Computed values

According to HSE06 (partly with r²SCAN force constants) + T-matrix and Boltzmann transport, substitutional Pb on the Al site in wurtzite AlN in P63mc (defects of charge +1, no scattering by free electrons or holes, mean over crystal directions) (remark: the same calculation in r2SCAN missed its lab check on dopants that give free carriers; the defect's scattering is probably a little low; from a small supercell, whose images affect the defect strongly) has a threshold defect concentration (10% decrease in lattice thermal conductivity κ_lat, 300 K) of 1.4e+18 cm⁻³ and a threshold defect concentration (50% decrease in lattice thermal conductivity κ_lat, 300 K) of 3.9e+19 cm⁻³. At the PBEsol (partly with r²SCAN force constants) + T-matrix and Boltzmann transport level, substitutional Sb on the P site in ZB InP (charge state q = 0) (remark: the same calculation in r2SCAN missed its lab check) shows a threshold defect concentration (10% decrease in lattice thermal conductivity κ_lat, 300 K) of 2.4e+18 cm⁻³ and a threshold defect concentration (50% decrease in lattice thermal conductivity κ_lat, 300 K) of 7.2e+19 cm⁻³. According to r²SCAN + T-matrix and Boltzmann transport, a Si interstitial in alpha-GaN (defects of charge +4, no scattering by free electrons or holes, mean over crystal directions) (remark: this method missed its lab check on dopants that give free carriers; the defect's scattering is probably a little low) has a threshold defect concentration (10% decrease in lattice thermal conductivity κ_lat, 300 K) of 2.1e+18 cm⁻³ and a threshold defect concentration (50% decrease in lattice thermal conductivity κ_lat, 300 K) of 3.2e+19 cm⁻³. According to PBEsol (partly with r²SCAN force constants) + T-matrix and Boltzmann transport, substitutional Hf on the Sn site in rutile SnO2 (neutral defect, directionally averaged) (remark: the same calculation in r2SCAN missed its lab check) has a threshold defect concentration (10% decrease in lattice thermal conductivity κ_lat, 300 K) of 4.7e+19 cm⁻³ and a threshold defect concentration (50% decrease in lattice thermal conductivity κ_lat, 300 K) of 8.7e+20 cm⁻³. At the r²SCAN + T-matrix and Boltzmann transport level, substitutional Sb on the Ga site in corundum-type Ga2O3 (neutral defect, directionally averaged) (remark: this method missed its lab check) shows a threshold defect concentration (10% decrease in lattice thermal conductivity κ_lat, 300 K) of 6e+19 cm⁻³. At the HSE06 (partly with r²SCAN force constants) + T-matrix and Boltzmann transport level, substitutional B on the Ga site in zinc-blende GaAs (charge state q = 0) (remark: the same calculation in r2SCAN missed its lab check) shows a threshold defect concentration (10% decrease in lattice thermal conductivity κ_lat, 300 K) of 2.2e+19 cm⁻³ and a threshold defect concentration (50% decrease in lattice thermal conductivity κ_lat, 300 K) of 3.6e+20 cm⁻³. According to r²SCAN + T-matrix and Boltzmann transport, Al on Zn's site in ZnInGaO4 in R3m (ordered model, charge +1, no free-carrier scattering, averaged over directions) (remark: this method missed its lab check on dopants that give free carriers; the defect's scattering is probably a little low; the real, disordered material conducts heat much less well) has a threshold defect concentration (10% decrease in lattice thermal conductivity κ_lat, 300 K) of 1.1e+20 cm⁻³. At the r²SCAN + T-matrix and Boltzmann transport level, a substitutional Hf atom in diamond (C) (charge state q = 0) (remark: this method missed its lab check) shows a threshold defect concentration (10% decrease in lattice thermal conductivity κ_lat, 300 K) of 6.3e+17 cm⁻³ and a threshold defect concentration (50% decrease in lattice thermal conductivity κ_lat, 300 K) of 1.1e+19 cm⁻³.